Heusler VNi₂Sn was studied in DFT-PBE, where its mean magnitude of the group velocity on the Fermi surface equals 1.935 10⁵ m/s.

Ca1 Na1 (P4/mmm, #123) was studied in DFT-PBEsol (remark: doubtful), where its mean magnitude of the group velocity on the Fermi surface equals 5.533 10⁵ m/s.

Within DFT (LDA), bismuth monoiodide (Pm3̄m, #221) is found to have a mean magnitude of the group velocity on the Fermi surface of 8.464 10⁵ m/s and a total-energy difference E − E_C2/m of 443.4 meV atom⁻¹.

Within PW91, InGaSe2 (P4/mmm) (remark: doubtful) is found to have a mean magnitude of the group velocity on the Fermi surface of 7.586 10⁵ m/s.

Within DFT-r2SCAN, Ag3 Sb1 (Pmm2, #25) ((100) biaxial strain, ε = +2%) (remark: doubtful) is found to have a mean magnitude of the group velocity on the Fermi surface of 8.204 10⁵ m/s and a strain energy of 4.791 meV atom⁻¹.

Within DFT-r2SCAN, NiAs-type chromium monotelluride (remark: doubtful) is found to have a mean magnitude of the group velocity on the Fermi surface of 4.056 10⁵ m/s.

Within DFT-r2SCAN, delta-WN (P-6m2) is found to have a mean magnitude of the group velocity on the Fermi surface of 7.230 10⁵ m/s.

rock-salt AgF (Fm-3m) was studied in PBE+D3, where its mean magnitude of the group velocity on the Fermi surface equals 2.018 10⁵ m/s, its elastic stiffness coefficient c11 equals 70.64 GPa, its elastic stiffness coefficient c12 equals 57.10 GPa and its elastic stiffness coefficient c44 equals 0.11 GPa.

vanadium diselenide (P3̄m1, #164) was studied in PBE+D3(BJ), where its mean magnitude of the group velocity on the Fermi surface equals 3.301 10⁵ m/s, its spin polarization near EF equals -1.05 % and its maximum spin magnetic moment on a single atom equals 0.481 μB.

gallium antimonide (P4/mmm, #123) was studied in DFT-PBEsol (remark: doubtful), where its mean magnitude of the group velocity on the Fermi surface equals 10.85 10⁵ m/s.

Measurements on MnS (α, Fm-3m) find an ordered moment of 5 μB (for Mn, low temperature, neutron diffraction). Within DFT (LDA), manganese(II) sulfide (P6₃/mmc, #194) is found to have a mean magnitude of the group velocity on the Fermi surface of 2.619 10⁵ m/s and a maximum spin magnetic moment on a single atom of 3.635 μB.

Cu1 Mg1 O2 (P4mm, #99) (fixed MgSnO₂ cell) was studied in PBE+D3(BJ), where its mean magnitude of the group velocity on the Fermi surface equals 6.044 10⁵ m/s.

Within DFT (LDA), vanadium mononitride (P6₃/mmc, #194) (remark: doubtful) is found to have a mean magnitude of the group velocity on the Fermi surface of 2.705 10⁵ m/s.

Within RPBE, C1 Ge3 (P3m1, #156) (remark: doubtful) is found to have a mean magnitude of the group velocity on the Fermi surface of 4.612 10⁵ m/s.

L11 NiCu (P = 4.5 GPa) was studied in DFT-PBE, where its mean magnitude of the group velocity on the Fermi surface equals 3.451 10⁵ m/s.

Within DFT-PBE, NaCl-type cadmium selenide is found to have a mean magnitude of the group velocity on the Fermi surface of 4.080 10⁵ m/s.